{"formula": "B2SbAs", "sg": "P-4m2", "case": "Ge substituting for Sb, 1 in 8", "xc": "DFT-PBE", "calculated maximum bandgap in the neighbourhood of the Fermi energy [eV]": 0.883, "calculated energy of the lowest unoccupied state relative to the highest occupied state [eV]": 0.000}
{"formula": "GeN2OSi", "sg": "Cm", "xc": "HSE06@PBE", "calculated maximum bandgap in the neighbourhood of the Fermi energy [eV]": 4.791, "calculated energy of the lowest unoccupied state relative to the highest occupied state [eV]": 4.791}
{"formula": "fluorite calcium fluoride", "case": "La substituting for Ca, on 1 of 8 sublattice sites", "xc": "DFT (LDA)", "remark": "doubtful: the moment doesn't fit the electron count, so bands are partly filled on this k-mesh", "calculated maximum bandgap in the neighbourhood of the Fermi energy [eV]": 6.986, "calculated energy of the lowest unoccupied state relative to the highest occupied state [eV]": 0.000, "measured": "undoped CaF2 (Fm-3m): band gap 12.0 eV (approximate value)"}
{"formula": "CsCl-type CsBr", "sg": "Pm-3m", "case": "neutral Br interstitial, 32-atom cell", "xc": "DFT-PBEsol", "calculated maximum bandgap in the neighbourhood of the Fermi energy [eV]": 2.607, "calculated energy of the lowest unoccupied state relative to the highest occupied state [eV]": 0.399, "measured": "undoped CsBr (CsCl type, Pm-3m): band gap 7.3 eV (mostly low-temperature values)"}
{"formula": "LaSi2NbO8", "sg": "I-4m2", "case": "neutral Si vacancy (site 2 of 2), 36-atom cell", "xc": "HSE06@PBE", "calculated maximum bandgap in the neighbourhood of the Fermi energy [eV]": 3.431, "calculated energy of the lowest unoccupied state relative to the highest occupied state [eV]": 3.431}
{"formula": "Bi5SbTe9", "case": "nanosheet", "xc": "HSE06@PBE", "calculated maximum bandgap in the neighbourhood of the Fermi energy [eV]": 1.298, "calculated energy of the lowest unoccupied state relative to the highest occupied state [eV]": 1.298}
{"formula": "ZrO2", "sg": "Pca21", "case": "neutral O vacancy (3-fold site), 24-atom cell", "xc": "HSE06@PBE", "calculated maximum bandgap in the neighbourhood of the Fermi energy [eV]": 3.718, "calculated energy of the lowest unoccupied state relative to the highest occupied state [eV]": 1.715, "measured": "undoped ZrO2 (phase not stated): band gap 5.8 eV"}
{"formula": "zinc-blende gallium arsenide", "case": "Si substituting for As, 25% Si doping", "xc": "DFT-r2SCAN", "calculated maximum bandgap in the neighbourhood of the Fermi energy [eV]": 1.042, "calculated energy of the lowest unoccupied state relative to the highest occupied state [eV]": 0.000, "measured": "undoped GaAs (cubic, F-43m): band gap 1.42 eV (direct)"}